We ran HSE06 on CsAgI₂ (I4̄2d) and found that its computed energy band gap is 2.81 eV.